Simulation summary

compound  symmetry  method  remark  electron effective mass [m_e]
In4GaAsP4  Imm2  HSE06  -  0.08
Rb4AgH5  R-3m  r²SCAN-L  -  0.55
Al2NP  Pmc21  r2SCAN  -  0.26
Sr3La3P3TeSe2  Cm  PBEsol  doubtful  0.36
ScIn2AlN4  P2/m  LDA  -  0.30
GaSbSSe3  P1  HSE06  -  0.85
Cs2SrPb2Se4  C2/m  PBEsol  -  0.34
Mg4S2SeTe  I-42m  PBEsol  -  0.24
YScIn2N4  Pmm2  LAK  -  0.27
β-CsSiH3  -  SCAN+rVV10  -  0.72
Ag2In2SeTe3  C2  LAK  -  0.09
Zn6S3Se2Te  P31m  r2SCAN  -  0.18